Simulation summary

compound & symmetry & method & result \\
\hline
SnIrTe & P21/c & r2SCAN meta-GGA & electron effective mass at 12° from [101] 0.44 mₑ; effective mass of electrons along the crystallographic b axis 0.64 mₑ; electron effective mass at 11° from [10−1] 0.94 mₑ \\
BaCuTeF & P4/nmm & r2SCAN meta-GGA & effective mass of conduction electrons within the a–b plane 0.25 mₑ; electron effective mass along c 1.4 mₑ \\
yttrium oxyfluoride & Pnma & r2SCAN meta-GGA & effective mass of electrons along the crystallographic b axis 0.48 mₑ; electron effective mass along c 0.58 mₑ; effective mass of electrons along the crystallographic a axis 0.70 mₑ \\
HfP$_{2}$Se$_{6}$ & Fdd2 & r²SCAN+rVV10 & electron effective mass along c 0.62 mₑ; effective mass of electrons along the crystallographic a axis 1.6 mₑ; effective mass of electrons along the crystallographic b axis 4.1 mₑ \\
NaNd$_{2}$RuO$_{6}$ & P2$_{1}$/c & r2SCAN meta-GGA & effective mass of electrons along the crystallographic b axis 2.0 mₑ; electron effective mass along a direction 16° from [100] 8.7 mₑ; m$_{e}$* at 16° from the ab-plane normal 16 mₑ \\
BiUSe4 & C2/m & r²SCAN+rVV10 & conduction-band effective mass at 13° from the c axis 3.1 mₑ; effective mass of electrons along the crystallographic b axis 4.4 mₑ; CB effective mass m$_{e}$* at 13° from the a* direction 12 mₑ \\
K2CrTe3O12 & C2/m & r2SCAN meta-GGA & effective mass of electrons along the crystallographic a axis 0.84 mₑ; effective mass of electrons along the crystallographic b axis 2.0 mₑ; m$_{e}$* (⊥ ab) 45 mₑ \\
potassium uranate & Pbam & r2SCAN meta-GGA & electron effective mass along c 5.8 mₑ; effective mass of electrons along the crystallographic a axis 50 mₑ \\
RbPbScBr6 & P-31c & r²SCAN+rVV10 & effective mass of conduction electrons within the a–b plane 32 mₑ \\
V$_{2}$P$_{4}$S$_{13}$ & P-1 & r²SCAN+rVV10 & conduction-band effective mass at 8° to the b direction 27 mₑ \\
TlCd$_{3}$(CO$_{3}$)$_{4}$ & R32 & r2SCAN meta-GGA & effective mass of conduction electrons within the a–b plane 6.0 mₑ; electron effective mass along c 14 mₑ \\
K2La2PaS6 & C2/m & r²SCAN+rVV10 & CB effective mass m$_{e}$* at 13° from the a* direction 2.7 mₑ; effective mass of electrons along the crystallographic b axis 3.1 mₑ; conduction-band effective mass at 13° from the c axis 4.7 mₑ \\
AgSbS$_{3}$ & R-3 & r²SCAN+rVV10 & effective mass of conduction electrons within the a–b plane 0.13 mₑ; electron effective mass along c 0.28 mₑ \\
Cs2SrSnO4 & I-4 & r2SCAN meta-GGA & effective mass of conduction electrons within the a–b plane 0.44 mₑ; electron effective mass along c 0.43 mₑ \\
Bi$_{2}$PaMoO$_{8}$ & Cmmm & r2SCAN meta-GGA & effective mass of electrons along the crystallographic a axis 0.43 mₑ; electron effective mass along c 0.88 mₑ; effective mass of electrons along the crystallographic b axis 1.4 mₑ \\
Li14Mn2Se9 & P-3 & r2SCAN meta-GGA & effective mass of conduction electrons within the a–b plane 1.0 mₑ; electron effective mass along c 1.2 mₑ \\
C$_{12}$H$_{12}$O$_{3}$S & P-1 & r²SCAN+rVV10 & electron effective mass at 6° from [10−1] 2.4 mₑ; conduction-band effective mass at 11° to the b direction 4.9 mₑ; electron effective mass at 25° from [101] 34 mₑ \\
La$_{2}$GeI$_{2}$ & P-3m1 & r²SCAN+rVV10 & effective mass of conduction electrons within the a–b plane 0.31 mₑ; electron effective mass along c 1.2 mₑ \\
ScVO3 & R-3 & r²SCAN+U & effective mass of conduction electrons within the a–b plane 2.5 mₑ; electron effective mass along c 2.1 mₑ \\
GdBi$_{2}$O$_{4}$At & P4/mmm & r2SCAN meta-GGA & effective mass of conduction electrons within the a–b plane 0.14 mₑ; electron effective mass along c 0.50 mₑ \\
Ca$_{5}$Bi$_{3}$H & P6$_{3}$/mcm & r²SCAN+rVV10 & effective mass of conduction electrons within the a–b plane 2.9 mₑ; electron effective mass along c 0.72 mₑ \\
BaBi2O4 & C2/m & r²SCAN+rVV10 & effective mass of electrons along the crystallographic b axis 0.26 mₑ; electron effective mass along c 0.56 mₑ; electron effective mass m* parallel to the reciprocal axis a* 2.5 mₑ \\
K$_{2}$PbNiO$_{4}$ & C2 & r²SCAN+U & effective mass of electrons along the crystallographic b axis 0.39 mₑ; m$_{e}$* at 15° from the ab-plane normal 0.42 mₑ; electron effective mass along a direction 15° from [100] 0.57 mₑ \\
Na2PtSe2 & Cmc21 & r2SCAN meta-GGA & effective mass of electrons along the crystallographic a axis 0.25 mₑ; electron effective mass along c 1.2 mₑ; effective mass of electrons along the crystallographic b axis 4.9 mₑ \\
GeF2 & C2/c & r²SCAN+rVV10 & m$_{e}$* at 12° from the ab-plane normal 0.71 mₑ; effective mass of electrons along the crystallographic b axis 0.92 mₑ; electron effective mass along a direction 12° from [100] 2.2 mₑ \\
MnGe$_{5}$Cl$_{12}$ & C2/m & r²SCAN+U+rVV10 & effective mass of electrons along the crystallographic b axis 0.40 mₑ; effective mass of electrons along the crystallographic a axis 0.40 mₑ \\
Sr$_{2}$CeThP$_{4}$ & P2/m & r²SCAN+rVV10 & effective mass of electrons along the crystallographic b axis 11 mₑ; electron effective mass at 4° from [101] 21 mₑ; electron effective mass at 5° from [10−1] 46 mₑ \\
C4H6HgN8S2 & P21/c & r²SCAN+rVV10 & conduction-band effective mass at 2° from the c axis 1.3 mₑ; effective mass of electrons along the crystallographic b axis 12 mₑ; CB effective mass m$_{e}$* at 2° from the a* direction 42 mₑ \\
NaLi$_{3}$SiO$_{4}$ & I4$_{1}$/a & r2SCAN meta-GGA & effective mass of conduction electrons within the a–b plane 0.56 mₑ; electron effective mass along c 0.60 mₑ \\
Li2TlInCl6 & R-3 & r²SCAN+rVV10 & effective mass of conduction electrons within the a–b plane 0.93 mₑ; electron effective mass along c 0.54 mₑ \\
C20H30Li2N2O12 & P-1 & r²SCAN+rVV10 & electron effective mass at 7° from [1−10] 25 mₑ \\
Ca$_{6}$N$_{3}$ICl$_{2}$ & P-3m1 & r2SCAN meta-GGA & effective mass of conduction electrons within the a–b plane 0.60 mₑ; electron effective mass along c 0.70 mₑ \\